Q: What does rev-vdW-DF2//r2SCAN+rVV10 give for the reaction O-[C2H6ClSi]* + Ru(EtCp)2 → O-Ru(EtCp)* + [C2H6ClSi]EtCp (Ru(EtCp)2 = bis(ethylcyclopentadienyl)ruthenium) at a full inhibitor layer of dichlorodimethylsilane (bound by SiMe2Cl2 + H* → SiC2H6Cl* + HCl; 2.8 per nm²), less one molecule per cell, on amorphous SiO2 with 4.1 OH per nm² (1.45 nm² cell) (remark: not checked against measurements; from a constrained structure, not a true saddle; one patch of a glass that a learned potential made; the slab has a lower form)?
A: The apparent activation energy relative to the separated reactants is 2.13 eV and the E_a from the adsorbed state is 2.88 eV.

Task: estimate the r2SCAN+rVV10 result for the reaction Ta(NMe2)5 → Ta(NMe2)4* + NMe2* (Ta(NMe2)5 = pentakis(dimethylamido)tantalum) at a full inhibitor layer of butanethiol (bound by BuSH → C4H9S* + ½ H2; 5.7 per nm²) on clean Ru(0001) (surface cell area 1.57 nm²) (remark: not checked against measurements; a surface atom is drawn up, over an unknown barrier; the top may be a constrained point on the way into the layer).
Answer: apparent activation energy relative to the separated reactants 6.54 eV and increase in TS energy caused by the inhibitor, relative to the uninhibited surface, each at its best site 8.86 eV